PdZr2S4 [Cm] was studied in vdW-DF3-opt2, where its volume equals 20.7 Å³ per atom.